Simulation summary

| Crystal | Symmetry | Functional | Bulk modulus B0 [GPa] |
|---|---|---|---|
| NaLi3O2 | Pn-3m | GGA-PBEsol | 71 |
| MgBeZn4Te6 | P3m1 | PET-OMat-S (machine-learned potential) | 43 |
| Hf3S4Se2 | P3m1 | rVV10 | 38 |
| Al3GaN4 | Cm | r²SCAN | 209 |
| Ba2FeO3 | Immm | GGA-PBEsol | 95 |
| V6RhGa | Pm-3 | HISS | 228 |
| Mg4Cu4As3P | I4mm | MACE-MPA-0 (machine-learned potential) | 86 |
| AlGaP2Te6Se2 | P1 | GGA-PBEsol | 22 |
| AuIrS2 | R-3m | GGA-PBEsol | 134 |
| Si3C2Ge | Imm2 | GGA-PBEsol | 157 |
| CsRb3O4 | C2 | GGA-PBEsol | 31 |
| HfSnS4 | C2/m | rev-vdW-DF2 | 39 |
| SrYNO | P4/mmm | GGA-PBEsol | 128 |
| CaNi3B | P4mm | SevenNet-l3i5 (machine-learned potential) | 146 |
| Ca2MgTe3 | P-3m1 | GGA-PBEsol | 43 |
| LiCuGa2SeS3 | Cm | PET-OMat-S (machine-learned potential) | 57 |